Computed values

- CsMn3O6 in C2, monoclinic: r2SCAN+U E_above_hull 0.0 meV atom⁻¹, mass per unit volume 4.19 g/cm^3